DFT results

Sb substituting for Te in Hf3SSe4Te (P3m1) (1 in 4) was studied in vdW-DF-cx, where its density of states within about 0.4 eV of the Fermi level equals 0.192 states/eV per atom.
Within LDA, a neutral vacancy on the Hf sublattice (site 3 of 3) in NbHf5C6 (P-3m1, trigonal) (48-atom cell, from the pure elements) is found to have a formation energy of 8.72 eV.
W replacing Mo in NbMoTe4 (P-6m2, hexagonal) (1 in 4) was studied in rev-vdW-DF2, where its substitution energy equals 0.60 eV.
Within HSE06, Sn2SeS (P4/mmm) (remark: doubtful: it includes the strain energy of another functional's geometry) is found to have an energy of mixing from SnSe and SnS in the Fm-3m structure of 14.64 meV/atom.
A slab model of the (001) surface of silver monochloride (AgCl) (about 11 Å thick, with Na for the outermost Ag) was studied in PBE0@PBE, where its electron affinity equals 2.15 eV.
Within PBE, the (100) surface plane of ordered Ta0.25Nb0.75N (Imm2, orthorhombic) (5.9 Å film) is found to have a work function of 3.85 eV.
The (110) surface plane of Sn2CoMn (Fm-3m, cubic) (4.4 Å film) was studied in PBEsol (remark: not the ground state), where its surface energy equals 0.55 J/m².
Within PET-OMAD-S+D3(BJ) (machine-learned potential), Al4P2AsSb (Cm, monoclinic) is found to have a formation energy of -0.31 eV per atom.
Within PBEsol, the (001) surface of CdO (Fm-3m) (11.8 Å film) is found to have a density of states within about 0.2 eV of the Fermi level of 0.057 states/eV per atom.
Se substituting for Cl (2-fold site) in HfCl4 (P-1) (1 in 24) was studied in PBE+D3(BJ), where its net spin moment of the cell equals 1 μB and its largest spin moment on one atom equals 0.492 μB.
Mn replacing Fe in α-bismuth iron oxide (1 in 6) was studied in r2SCAN, where its substitution energy equals -0.84 eV.
An atomically thin sheet of boron monophosphide (BP) (P6_3/mmc, hexagonal) (4 layers) was studied in PBE, where its electron affinity equals 5.26 eV.
Within RPBE, the (001) surface plane of B1 scandium monoantimonide (14.7 Å film) is found to have a density of states within about 0.2 eV of the Fermi level of 0.155 states/eV per atom.
Be substituting for B in Li3BS3 (Pnma) (1 in 4) was studied in PET-OMat-S (machine-learned potential), where its substitution energy equals 0.08 eV.
The (11-20) surface plane of Zn4CdS4Te (R3m, rhombohedral) (6.0 Å film) was studied in PBE, where its mean distance to the nearest neighbour equals 2.354 Å, its distance between the film's outermost nuclei equals 4.846 Å and its shortest distance between two atoms equals 2.266 Å.
A neutral Se-on-Te antisite (site 4 of 7) in ordered WSe0.25Te1.75 (Pm, monoclinic) (24-atom cell, from the pure elements) was studied in optB88-vdW (remark: doubtful: it includes the strain energy of another functional's geometry), where its formation energy equals -0.93 eV.